Computed values

We ran r2SCAN meta-GGA on ZnIrAsO<sub>6</sub> [P-31c] (at 600 K) and found that its a-axis phonon thermal conductivity κ<sub>ph</sub> is 4.1 W/m·K, its b-axis lattice thermal conductivity is 4.1 W/m·K and its lattice thermal conductivity along [001] is 2.1 W/m·K. When LaPdP [P6<sub>3</sub>/mmc] is calculated with HSE06+SOC, the S<sub>undoped</sub>(300 K) is -7 μV/K, the S<sub>undoped</sub>(600 K) is -9 μV/K and the S<sub>undoped</sub>(900 K) is -6 μV/K. We ran r²SCAN+rVV10 on ZrSnO<sub>3</sub> [R-3] (at 600 K) and found that its 100 × F<sub>cubic</sub>/F<sub>harmonic</sub> at classical thermal displacements is 23, its percent of heat-carrying phonon scattering due to four-phonon processes is 10 and its coherence contribution to lattice thermal conductivity in percent is 6. We ran r²SCAN+SOC on AgCu<sub>2</sub>TaSe<sub>4</sub> [P-42m] and found that its undoped a-axis Seebeck coefficient at 900 K is 72 μV/K and its c-axis Seebeck coefficient α<sub>c</sub> (undoped, T = 900 K) is 478 μV/K. When Ca<sub>2</sub>Mg<sub>2</sub>CuP<sub>3</sub> [P6<sub>3</sub>/mmc] is calculated with HSE06+SOC, the intrinsic σ/τ at 600 K is 0.00014 ×10¹⁸ per Ω m s and the intrinsic σ/τ at 900 K is 0.010 ×10¹⁸ per Ω m s. We ran r²SCAN+SOC on positive charge carriers (holes) in Cs<sub>2</sub>PdC<sub>2</sub> [P-3m1] and found that its thermopower at 900 K for a doping level of 1e+18 cm⁻³ is 788 μV/K, its thermopower at 900 K for a doping level of 1e+19 cm⁻³ is 589 μV/K, its thermopower at 900 K for a doping level of 1e+20 cm⁻³ is 391 μV/K and its thermopower at 900 K for a doping level of 1e+21 cm⁻³ is 193 μV/K. We ran r2SCAN meta-GGA on RbZn<sub>2</sub>(BO<sub>3</sub>)Br<sub>2</sub> [R32] and found that its ΔE<sub>f</sub> is -1.92 eV/atom. When ScMn2Si2 [I4/mmm] is calculated with DFT (PBEsol), the a-axis resistivity at 300 K is 30 micro-ohm cm and the c-axis resistivity at 300 K is 32 micro-ohm cm. When positive charge carriers (holes) in scandium(III) iodate (Sc(IO<sub>3</sub>)<sub>3</sub>) [R-3] is calculated with HSE06+SOC (remark: The holes are so heavy that they may hop rather than move in bands, which the calculation assumes), the thermopower at 900 K for a doping level of 1e+18 cm⁻³ is 842 μV/K, the thermopower at 900 K for a doping level of 1e+19 cm⁻³ is 644 μV/K, the thermopower at 900 K for a doping level of 1e+20 cm⁻³ is 445 μV/K and the thermopower at 900 K for a doping level of 1e+21 cm⁻³ is 245 μV/K. We ran r2SCAN meta-GGA on Ca<sub>8</sub>N<sub>4</sub>Se [F-43m] and found that its strongest infrared line wavenumber is 318 cm^-1, its absolute infrared intensity of the most intense band is 9012 km/mol, its total integrated IR intensity is 11682 km/mol and its ω<sub>LO</sub>,max is 458 cm^-1. When positive charge carriers (holes) in YZnInSe<sub>3</sub> [Cmcm] is calculated with r²SCAN+SOC, the maximum S²σ/τ at 300 K is 6.3 ×10¹⁰ W/(m K² s), the maximum S²σ/τ at 600 K is 15 ×10¹⁰ W/(m K² s) and the maximum S²σ/τ at 900 K is 23 ×10¹⁰ W/(m K² s). When Mg<sub>2</sub>SnGeP<sub>4</sub> [I-4] is calculated with r²SCAN+SOC, the S<sub>undoped</sub>(900 K) is -101 μV/K. We ran r2SCAN meta-GGA on Sr<sub>4</sub>HfO<sub>6</sub> [R-3c] (at 600 K) and found that its median mean free path of heat-carrying phonons is 8.4 nm, its median speed of heat-carrying phonons is 2.5 km/s and its median τ<sub>ph</sub> (heat carriers) is 2.8 ps. When ZnNi<sub>9</sub>O<sub>10</sub> [P-1] is calculated with r²SCAN+U, the root-mean-square displacement of zinc atoms along a at 298 K is 0.068 Å, the root mean square displacement (RMSD) of Zn along the crystallographic b axis at 298 K is 0.068 Å, the √⟨u_c²⟩ of Zn at 298 K is 0.068 Å, the root-mean-square displacement of nickel atoms along a at 298 K is 0.060 Å, the root mean square displacement (RMSD) of Ni along the crystallographic b axis at 298 K is 0.061 Å and the √⟨u_c²⟩ of Ni at 298 K is 0.060 Å. We ran HSE06+SOC on mobile electrons in Rb<sub>2</sub>LiAlBi<sub>2</sub> [Ibam] and found that its maximum S²σ/τ at 300 K is 21 ×10¹⁰ W/(m K² s), its maximum S²σ/τ at 600 K is 44 ×10¹⁰ W/(m K² s) and its maximum S²σ/τ at 900 K is 59 ×10¹⁰ W/(m K² s). We ran r²SCAN+SOC on electrons in PbS3 [P21/m] (remark: The undoped crystal's own electrons and holes change the coefficient by 10 μV/K or more up to 10¹⁸ per cm³ at 600 K and up to 10¹⁹ at 900 K, and the second set's often at heavier doping and lower temperature too. Those values hang on the gap, and on giving electrons and holes the same relaxation time. r2SCAN usually makes a gap too narrow. HSE06 gives these bands a gap of 0.60 eV) and found that its thermopower at 300 K for a doping level of 1e+18 cm⁻³ is -396 μV/K, its thermopower at 300 K for a doping level of 1e+19 cm⁻³ is -210 μV/K, its thermopower at 300 K for a doping level of 1e+20 cm⁻³ is -83 μV/K and its thermopower at 300 K for a doping level of 1e+21 cm⁻³ is -20 μV/K.